DFT results

Task: estimate the hybrid DFT (HSE06) result for Al on the Si site in α-quartz SiO2 [P3221] (charge 0, spin 1/2, about C1 symmetry, nucleus: Si with 4 O at 1.59 to 1.67 Å, 1.67 Å from the atom with the most spin) (remark: HSE06, which gave the structure, may spread the hole too far; the isotropic part lacks core polarization).
Answer: eigenvalue of A(²⁹Si) closest to zero 28.5 MHz, ²⁹Si principal hyperfine coupling constant (intermediate in magnitude) 30.3 MHz and largest-magnitude principal value of the ²⁹Si hyperfine tensor 31.5 MHz

Task: estimate the r2SCAN+rVV10 result for the etch step (*Cl)3(*O)(*OH)HfCl → the surface without it + HfCl4(g) (HfCl4 leaving; once the site has reacted with 4 HCl) on bare (001) surface of monoclinic HfO2 (1.06 nm² surface cell) (remark: it's only for a move to another site; the saddle may be that of another motion; the surface is metastable, as it has a lower form).
Answer: zero-point correction to the activation barrier (from an intermediate) 0.00 eV